Computed values

We ran r2SCAN on the (0001) surface plane of hexagonal Ba₁₂Br₅F₁₉ (P6̄2m) and found that its surface energy γ is 0.50 J/m².

We ran G0W0 with the Bethe-Salpeter equation (from r2SCAN) on Sr4YBi2AlO12 (P-1) and found that its lowest direct excitonic transition energy from G₀W₀ and the Bethe–Salpeter equation is 3.14 eV and its calculated electron–hole binding energy counted in the optical gap E_opt is 0.49 eV.

When chalcopyrite MgSnAs2 (I-42d) is calculated with r2SCAN, the B_0 is 53 GPa.

We ran r2SCAN+rVV10 on monoclinic Eu₂CBi (Cc) and found that its largest local moment is 6.79 Bohr magnetons, its saturation magnetisation μ_0M_s is 1.53 T, its absolute DOS spin polarization at E_F is 100 % and its energy of the lowest non-ferromagnetic order relative to the ferromagnetic state is 7 meV per magnetic atom.

When rhombohedral Hf₂YBaN₄ (R3̄m) is calculated with r2SCAN, the cell volume per atom is 14.2 Å3/atom.

When monoclinic Ca₁₀NiCr₉O₄₀ (C2) is calculated with r2SCAN+U, the rigidity modulus is 29 GPa and the modulus of elasticity is 77 GPa.

When β′-diarsenic tritelluride (P2₁/m) is calculated with r2SCAN+D4, the calculated electronic band gap of an unsupported layer is 0.89 eV.

When orthorhombic W₂Ta₂C₃N (Cmm2) is calculated with r2SCAN, the cell volume per atom is 10.8 Å3/atom.

When orthorhombic LiZn₂O₃H (Cmc2₁) is calculated with r2SCAN+D4, the rigidity modulus is 29 GPa and the modulus of elasticity is 79 GPa.

When the (001) surface plane of tetragonal ZnNiSi (P4/nmm) is calculated with learned potential, on a structure that it relaxed and DFT didn't, the hydrogen adsorption energy predicted by a machine-learning interatomic potential on a structure optimised by the potential rather than by DFT is -0.50 eV, the adsorption energy of CO predicted by a machine-learned interatomic potential on its own optimized structure, with no DFT optimization is -0.45 eV and the MLIP adsorption energy of H relative to that of CO (MLIP-relaxed structure, no DFT relaxation) is -0.06 eV.

When trigonal TaBaSbO₆ (P312) is calculated with r2SCAN, the magnetic moment is 0.00 μB/atom.

When the (201) surface plane of B20 AlPd is calculated with r2SCAN, the surface energy γ is 1.66 J/m².